Calculated properties

optB88-vdW//rev-vdW-DF2 predicts that MoO2(acac)2 adsorbed on Mo(110) precovered with 9.1 O per nm² (1.75 nm² cell, acac: acetylacetonate) (remark: the same calculation in rev-vdW-DF2 missed its lab check on clean surfaces; an adsorbed state may be short-lived) has a weakening of adsorption relative to the clean surface (positive if weaker) of 0.90 eV.
rev-vdW-DF2 gives NH2NH(ads) on Ir(111) precovered with cyclopentadienyl (Cp) groups at 1.9 per nm² (1.61 nm² cell) (remark: this method missed its lab check on clean surfaces; the layer has a lower arrangement that the search missed; the clean surface's cell may differ in width) a weakening of adsorption relative to the clean surface (positive if weaker) of 0.45 eV.
RPBE//rev-vdW-DF2 gives NH2 adsorbed on Ru(0001) precovered with 3.1 Me-amd per nm² (1.59 nm² cell, Me-amd: N,N'-dimethylacetamidinate) (remark: the same calculation in rev-vdW-DF2 missed its lab check on clean surfaces; the clean surface's cell may differ in width) a weakening of adsorption relative to the clean surface (positive if weaker) of 0.46 eV.